* amorphous oxide with a metal composition of In:Ga:Zn = 5:1:3, In atom (neighbours O at 2.04, 2.09, 2.10, 2.15 and 2.15 Å; nearest metal In at 3.08 Å; 2.69 Å from the defect) at an O vacancy with one H 2.3 Å away (charge 0; as H on metal; the missing O was bonded to 3 In and 1 Zn; the metals nearest to the vacant site are In at 1.9 Å, In at 2.0 Å, In at 2.7 Å, Zn at 2.7 Å and In at 3.4 Å): LAK on r2SCAN geometries (remark: a learned potential made the glass; the structure isn't a minimum in HSE06; this form is never the stable one in HSE06) atomic s spin population ρs in the PAW sphere -0.002 electrons, p spin population ρp inside the atom's PAW sphere -0.002 electrons, d spin density integrated over the atom's PAW sphere 0.001 electrons
* amorphous InGaZnO4 of low density (4.75 g/cm³), O atom (neighbours Ga at 1.85 Å (which has 4 O), In at 2.20 Å (4 O), In at 2.22 Å (5 O), In at 2.32 Å (4 O); 2.76 Å from the defect) at an O vacancy with one H 3.1 Å away (charge 0; as H on metal; the missing O was bonded to 1 In, 1 Ga and 1 Zn; the metals nearest to the vacant site are In at 1.7 Å, Zn at 2.2 Å, Zn at 3.2 Å, In at 3.4 Å and Ga at 3.4 Å): LAK on r2SCAN geometries (remark: a learned potential made the glass; this form is never the stable one in HSE06) atomic s spin population ρs in the PAW sphere 0.006 electrons, p spin population ρp inside the atom's PAW sphere 0.045 electrons